Simulation summary

We ran r2SCAN+rVV10 on a ferroelectric Pca2_1 Hf0.5Zr0.5O2(001) film sandwiched between Pt(111) electrodes under short-circuit conditions (idealized single-domain stack with sharp interfaces, ordered alloy film of 8 cation planes, its in-plane lattice imposed on cubic close-packed Pt, polarization taken as the change from cubic fluorite) (remark: not checked against measurements; the electrode is strained by up to 5.7%; an electrode reconstructed) and found that its normalized out-of-plane polarization P/P_bulk in the middle of the film is 107 %.

We ran r2SCAN+rVV10 on tetragonal (P4mm) BaTiO3(001) sandwiched between RuO2-terminated SrRuO3(001) electrodes under short-circuit conditions (ferroelectric thickness 17 cation layers, BaO terminal planes, -1% strain along both in-plane axes, cubic perovskite SrRuO3 contacts strained to match the film, ideally abrupt interfaces, one domain) (remark: not checked against measurements; a band edge is near the Fermi level in r2SCAN+rVV10, so carriers may spill into the film) and found that its normalized out-of-plane polarization P/P_bulk in the middle of the film is 71 %.

When a short-circuited TiN(111)/Al0.67Sc0.33N(0001)/TiN(111) capacitor with a wurtzite film and Ti-terminated electrodes (8 cation planes thick, ordered alloy with zigzag chains of the rarer cation, at +2% biaxial strain, rock-salt TiN strained to fit the film, abrupt single-domain model) is calculated with r2SCAN+rVV10 (remark: not checked against measurements), the normalized out-of-plane polarization P/P_bulk in the middle of the film is 110 %.

When a shorted BaTiO3-based FeCAP (P4mm phase, (001) orientation) with Pt(001) electrodes (13 cation planes thick, ending in TiO2, fcc Pt strained to fit the film, abrupt single-domain model) is calculated with r2SCAN+rVV10 (remark: not checked against measurements; carriers spilled into the film in r2SCAN+rVV10, so barriers and fields reflect a pinned band edge, not the interface), the normalized out-of-plane polarization P/P_bulk in the middle of the film is 62 %.

We ran r2SCAN+rVV10 on a ferroelectric Pca2_1 Hf0.5Zr0.5O2(001) film sandwiched between Mo(110) electrodes under short-circuit conditions (8 cation planes thick, ordered alloy, bcc Mo strained to fit the film, single domain, polarization counted from cubic fluorite, with Si in place of all the outermost cations at its top interface, polarized toward the top interface) (remark: not checked against measurements; an interface reacted) and found that its normalized out-of-plane polarization P/P_bulk in the middle of the film is 89 %.

We ran r2SCAN+rVV10 on a shorted capacitor of wurtzite Al0.75Sc0.25N (0001) between Cu(111) electrodes (8 cation planes thick, ordered alloy with zigzag chains of the rarer cation, fcc Cu strained to fit the film, abrupt single-domain model) (remark: not checked against measurements) and found that its normalized out-of-plane polarization P/P_bulk in the middle of the film is 100 %.

When a shorted capacitor of tetragonal (P4mm) KNbO3 (001) between SrO-ended SrMoO3(001) electrodes (17 cation planes thick, ending in NbO2, cubic perovskite SrMoO3 strained to fit the film, abrupt single-domain model) is calculated with r2SCAN+rVV10 (remark: not checked against measurements; carriers spilled into the film in r2SCAN+rVV10, so barriers and fields reflect a pinned band edge, not the interface), the normalized out-of-plane polarization P/P_bulk in the middle of the film is 28 %.

When a ferroelectric Pca2_1 Hf0.5Zr0.5O2(001) film sandwiched between W(110) electrodes under short-circuit conditions (8 cation planes thick, ordered alloy, bcc W strained to fit the film, abrupt single-domain model, polarization counted from cubic fluorite, with 1 O removed for each outermost cation at its top interface, polarized away from the top interface) is calculated with r2SCAN+rVV10 (remark: not checked against measurements), the normalized out-of-plane polarization P/P_bulk in the middle of the film is 110 %.